DFT results

Q: What does r2SCAN give for CaRu2CP (space group Cmcm)?
A: The L* value is 72, the a* value is -1, the CIELAB b* is -1 and the chroma in the CIE L*a*b* colour space is 1.

Task: estimate the r2SCAN result for Ca₂Pd₁₅Sr₂ (space group #166).
Answer: L* value 80, a* value 0.00, CIELAB b* 4 and chroma in the CIE L*a*b* colour space 4